First-principles data

According to DFT (r2SCAN), GaBAl6N4As4 (space group P1) has an energy of formation of -0.66 eV per atom.

At the DFT (PBEsol) level, a neutral Cu vacancy in Hf2AgCu (space group P4mm) (32-atom cell, from the pure elements) shows a defect formation energy of 1.15 eV.

At the hybrid DFT (HSE06) level, the (0001) facet of hexagonal K3Bi (space group P63/mmc) (10.9 Å film) shows a surface energy of 0.18 J/m².

At the r²SCAN+D4 level, the (1 1 0) facet of Ag2O3 (space group Fdd2) (16.2 Å film) shows a surface energy of 1.77 J/m².

At the DFT (r2SCAN) level, a neutral Zn-on-In antisite (2-fold site) in Rh2ZnIn5 (space group P42/m) (32-atom cell, from the pure elements) shows a defect formation energy of 0.08 eV.

According to r²SCAN+rVV10, a Sn-for-Mn substitution (next to 3 F and 3 S) in LiMn3S4F2 (space group P-3m1) (1 in 9) has a substitution energy of 1.46 eV.

At the hybrid DFT (HSE06) level, a slab cut parallel to the (010) plane of TiW2NbO8 (about 10 Å thick (on the ordered crystal's own axes), with Se for the outermost O) shows a work function of 4.55 eV.

According to PBEsol+DMFT, NiRhAgCu3 (space group I4/mmm) has a largest lasting moment of a d shell in the paramagnet of 0.449 μB, a largest instantaneous moment of a d shell of 1.146 μB and a mass enhancement of the quasiparticles of 1.627.

At the DFT (r2SCAN) level, a Sc-for-Zr substitution in Zr2AgS4 (space group I41/amd) (1 in 8) shows a lattice constant a of 7.581 Å, a lattice constant c of 10.73 Å, a mean distance from the doped site to its 6 nearest neighbours of 2.592 Å and a change in volume per atom of 0.108 %.

At the hybrid DFT (HSE06) level, the (1 1 0) facet of MoPt2Cu (space group P4/mmm) (5.8 Å film) shows a calculated band gap of 0.00 eV.

At the MS-B86bl level, Nb3SnC (space group Cmcm) shows a density of states within about 0.4 eV of the Fermi level of 0.562 states/eV per atom.

According to DFT (r2SCAN), RuCoNiAl3 (space group P3m1) has a density of states within about 0.4 eV of the Fermi level of 0.414 states/eV per atom.